Computed values

1. the gas-phase protolysis Zr(N(CH3)2)4 + HI → Zr(N(CH3)2)3I + HN(CH3)2: ωB97X-D3(BJ) S(products) − S(reactants) at 298 K and 1 bar 8.2 J/(mol K), vibrational zero-point term in Δ_rH 21.3 kJ/mol
2. gas-phase protolysis Cu(hfac)(vtms) + HI → Cu(vtms)I + Hhfac, Hhfac: hexafluoroacetylacetone (enol), hfac: hexafluoroacetylacetonate, vtms: vinyltrimethylsilane, SiC5H12: ωB97X-D3(BJ) S(products) − S(reactants) at 298 K and 1 bar 48.3 J/(mol K), vibrational zero-point term in Δ_rH 14.8 kJ/mol
3. the gas-phase oxidative addition Ir(EtCp)(CO) + SiH4 → IrH(EtCp)(SiH3)(CO): ωB97X-D3(BJ) S(products) − S(reactants) at 298 K and 1 bar -169.8 J/(mol K), vibrational zero-point term in Δ_rH 12.5 kJ/mol
4. the gas-phase ligand exchange Ti(N(CH3)2)3Cp + AlH3 → TiH(N(CH3)2)3 + AlH2Cp: ωB97X-D3(BJ) S(products) − S(reactants) at 298 K and 1 bar 44.1 J/(mol K), vibrational zero-point term in Δ_rH -0.3 kJ/mol